| Compound | Theory | Remark | Enthalpy change of the reaction at 298 K [eV] |
|---|---|---|---|
| reaction Ru(CH3)Cp(CO)2(g) + 8 CH3CH(CH3)OH(g) → Ru(s) + 8 CH3C(CH2)OH(g) + 2 CO(g) + 6 CH4(g) | ωB97M-V with measured sublimation enthalpies | this method missed its lab check | 3.34 |
| reaction MoOCl4(g) + 2 HCHO(g) → Mo(s) + CO2(g) + CO(g) + 4 HCl(g) | ωB97M-V with measured sublimation enthalpies | this method missed its lab check | -1.63 |